DFT results

crystal & symmetry & theory & remark & excess enthalpy over a mechanical mixture of Cmc21 Sr2MgBi2 and Cmc21 Sr2MgP2 [meV atom⁻¹] \\
\hline
Sr2MgBiP & Cmc21, No. 36 & PBEsol+D3(BJ) & doubtful: it includes the strain energy of another functional's geometry & 7.175 \\